Computed values

rev-vdW-DF2 predicts that the band of the symmetric Si-O stretch of O bonded to Mo and Si (mixed with the Si-O stretch of O bonded to Mo and Si; Mo-O stretch of O bonded to Mo and Si; one mode per cell) at the reacting site after the step O-H* + (O)2MoCl3* → (O)3MoCl2* + HCl (earlier: MoCl5 binds at O-H and loses Cl as HCl, then the grafted group loses Cl as HCl to another O-H) on SiO₂ (amorphous, surface OH: 4.1 nm⁻²) (supercell cross-section 1.5 nm²) (remark: one small patch, and a learned potential made the glass; the product may have lower forms) has a mean length of the stretching bonds of 1.648 Å.